Q: What does rev-vdW-DF2//r2SCAN+rVV10 give for the etch step (*Si)GeH(OH)2 + H2O(g) → *SiH + GeH(OH)3(g) (H2O breaking the last Ge-Si back bond) on Si(111) terminated with one H per outermost Si atom (1.15 nm² cell) (remark: not checked against measurements)?
A: The adsorption energy of the reactant in the initial state, negative when bound is -0.37 eV, the ΔE (separated reactants → separated products) is 0.19 eV, the energy of the adsorbed products relative to the separated reactants, before desorption is -0.03 eV and the energy to desorb the gaseous product is 0.21 eV.

Q: What does r2SCAN+rVV10 give for the etch step (*O)4Si + HF(g) → (*O)3SiF + *OH (HF breaking the Si-O back bond) on bare α-quartz SiO2(0001), closed by siloxane bridges (1.44 nm² cell) (remark: not checked against measurements)?
A: The adsorption energy of the reactant in the initial state, negative when bound is -0.26 eV and the reaction energy referenced to the separated reactants is 1.00 eV.